Within DFT-r2SCAN, ordered MgGe$_{0.5}$Si$_{0.5}$N$_2$ (Pc, #7) (strained +3% in shear between [100] and [010]) is found to have a mean NN distance of 1.839 Å, a shortest Ge nearest-neighbour distance of 1.840 Å and a maximum first-shell Ge–neighbour separation r$_{max}$ of 1.876 Å.